First-principles data

Crystal; Space group; Case; Functional; Remark; Static εr
RbAuSe; Cmcm; -; r2SCAN+D3(BJ); -; 7.4
Mg2STe; I-42d; -; GGA-PBEsol; -; 7.8
SiGe; P63mc; -; GGA-PBEsol; doubtful; 14.9
AuGaSe2; P42/m; -; GGA-PBEsol; -; 7.1
SrPbCl4; P4/mmm; -; GGA-PBEsol; -; 17.3
Zn4AsPN6; Cm; -; r²SCAN; -; 10.6
HfSn2O6; P-31m; +2.4% strain along [0001], no Poisson relaxation; N12; -; 18.6
CdHgZnS3; Pmm2; -; GGA-PBEsol; doubtful; 13.1
BaCdOSe; P63mc; -; r²SCAN; -; 11.1
LiAgGa2Te4; I-4; -; r²SCAN; -; 10.4
Mg2GeO4; Cmc21; at 5 GPa; r2SCAN+D3(BJ); -; 15.4
Mg4GeS5; I4; -; GGA-PBEsol; -; 60.8